Computed values

We ran HSE on LiGaI3 (P2_1/m, no. 11) and found that its computed band gap is 3.3 eV.

When PrRuO3 (Pnma, no. 62) is calculated with r²SCAN shifted to the HSE06 gap, the refractive index at long wavelengths is 2.98, the electronic permittivity is 8.88, the refractive index at 589 nm is 2.65, the birefringence at long wavelengths is 0.075, the birefringence at 589 nm is 0.810 and the onset of direct absorption at 1 per μm is 1.75 eV.

When barium manganese tantalate (P-3m1, no. 164) is calculated with r²SCAN+U, the electron density of states mass is 1.1 m_e, the effective density of conduction states at 300 K is 2.9e+19 per cm³, the distance to the next conduction band of its spin is 0.09 eV, the hole mass is 2.1 m_e, the hole density of states mass is 6.8 m_e and the effective density of valence states at 300 K is 4.4e+20 per cm³.

We ran r²SCAN+U on Ag2CoF4 (Pbca, no. 61) and found that its nearest neighbours (Co–F) is 2.02 Å and its nearest neighbours (Ag–F) is 2.30 Å.

We ran r²SCAN+rVV10 on RbCdIrCl6 (P312, no. 149) and found that its formation energy is -1.3 eV/atom.

We ran r²SCAN on BaCrSe2F (P2_1/m, no. 11) and found that its field gradient Vzz (Ba) is 7.70 ×10²¹ V/m², its field gradient's asymmetry (Ba) is 0.11, its quadrupole coupling size (Ba) is 43.9 MHz, its highest NQR line (Ba) is 22.0 MHz, its field gradient Vzz (Cr) is -1.82 ×10²¹ V/m² and its field gradient's asymmetry (Cr) is 0.49.

We ran r²SCAN+rVV10 on C24H36N2O4S2 (P-1) and found that its computed band gap is 3.9 eV.

We ran r²SCAN on Sc2RuAu (P4/mmm) and found that its states at the Fermi level is 0.51 per eV per atom.

We ran r²SCAN on RbAlH2 (Pnma, no. 62) and found that its hole mass (along b) is 0.12 m_e, its hole mass (along c) is 6.1 m_e and its hole mass (along a) is 7.3 m_e.

We ran r²SCAN on LiNH2SO3 (Pca2_1, no. 29) and found that its hole mass (along a) is 19 m_e, its hole mass (along b) is 27 m_e and its hole mass (along c) is 37 m_e.

We ran r²SCAN on LaInSn6 (P4/mmm, no. 123) and found that its reflectance (450 nm) is 74 %, its reflectance (550 nm) is 72 %, its reflectance (633 nm) is 75 % and its reflectance (650 nm) is 76 %.

When BaSeF6 (R-3m, no. 166) is calculated with r²SCAN shifted to the HSE06 gap, the onset of direct absorption at 1 per μm is 5.31 eV, the computed onset above band gap is 0.11 eV, the onset of direct absorption at 10 per μm is 5.35 eV, the direct absorption at 589 nm is 0.00 per μm and the efficiency of an ideal solar cell 0.5 μm thick by direct absorption is 0.0 %.

We ran r²SCAN on Ba2Pd4ZnAs3 (P-4m2, no. 115) and found that its volume is 21 Å³/atom.

We ran HSE on UPuCl6 (R-3, no. 148) and found that its sizes of the largest moments within atomic spheres (Pu) is 4.73 μB and its sizes of the largest moments within atomic spheres (U) is 2.72 μB.

When RhIrZn2 (Cm, no. 8) is calculated with r²SCAN, the interband ε2 (3 eV) is 14 and the interband ε2 (5 eV) is 7.1.

When Ag6Cl5F (C2/m) is calculated with r²SCAN, the mean Bader basin volume (Ag) is 18.9 Å³, the mean Bader basin volume (Cl) is 23.0 Å³ and the mean Bader basin volume (F) is 12.7 Å³.